Calculated properties

r²SCAN+rVV10 gives PdZrTe2 in #14 a Zr NQCC (absolute value) of 32.3 MHz and a highest Zr NQR frequency of 8.78 MHz.
r²SCAN+rVV10 shifted to the HSE06 gap gives Fr3As2Br9 in #164 a refractive index for 589 nm light polarised normal to the c axis of 2.45 and a refractive index at 589 nm for light polarized along c of 2.47.
r2SCAN predicts that Ba2Ca3Pd2 in #12 has a Ba 5d PDOS at EF (states/eV/Ba atom) of 0.80, a Ca 3d PDOS at EF (states/eV/Ca atom) of 0.30 and a Pd 4d PDOS at EF (states/eV/Pd atom) of 0.064.
r2SCAN gives Mg5Pd4Zn4 in I4/m a formation energy of -0.46 eV atom⁻¹.
r2SCAN predicts that Hf3Ga3Al2 in Cmcm has a Bader partial charge averaged over Hf sites of 1.26 e, a Bader partial charge averaged over Ga sites of -1.80 e and a Bader partial charge averaged over Al sites of 0.80 e.
r²SCAN+rVV10 gives KTlTcCl6 in P-31c a maximum local spin magnetic moment μ_spin within a sphere of 2.05 Bohr magnetons.
r²SCAN+rVV10 shifted to the HSE06 gap predicts that KLiBe2Cl6 in #148 has a refractive index for 589 nm light polarised normal to the c axis of 1.64 and a refractive index at 589 nm for light polarized along c of 1.58.
r2SCAN predicts that La2Mg2Ni15 in #166 has an average QTAIM atomic volume of La of 19.4 Å^3, an average QTAIM atomic volume of Mg of 5.3 Å^3 and an average QTAIM atomic volume of Ni of 13.5 Å^3.
r2SCAN predicts that Ba4Au3In in #25 has an indium 5p occupation number per atom of 2.9 and an occupied In 5p band centre relative to EF of -1.34 eV.
r2SCAN predicts that MgNi4Al3 in #166 has a λ_dip (reflectance) of 520 nm and a R_min at the reflectivity dip of 38 %.
HSE06 gives FrHfCl14 in #1 a computed minimum direct band gap of 0.07 eV.
HSE06 predicts that 6H-perovskite Ba3ZrIr2O9 has a computed minimum direct band gap of 1.43 eV, a computed energy gap including spin-orbit interaction of 1.18 eV and a computed smallest same-k valence-to-conduction gap with SOC of 1.50 eV.
r2SCAN gives Zr2AsTe in #194 an unscreened Drude plasma energy of 3.87 eV, a minimum Drude plasma frequency over polarization directions of 2.83 eV, a lowest volume plasmon energy Ep of 18.09 eV, an αs (opaque sample) of 49 %, a T_lum (film thickness 10 nm) of 37 % and a spectral width of the indefinite-permittivity range of 0.00 eV.
r2SCAN gives EuCuAs in #194 a density of electronic states at εF of 0.32 per eV per atom.
r2SCAN gives Cs2BaAs2O6 in C2/m a formation energy of -2.00 eV atom⁻¹.
r2SCAN gives SrMg2PtSi in I4mm an unscreened Drude plasma energy of 4.53 eV, a minimum Drude plasma frequency over polarization directions of 3.31 eV, a lowest volume plasmon energy Ep of 11.41 eV, a Q_LSP (−ε′/ε″) at 633 nm of 0.11, an αs (opaque sample) of 44 % and a T_lum (film thickness 10 nm) of 27 %.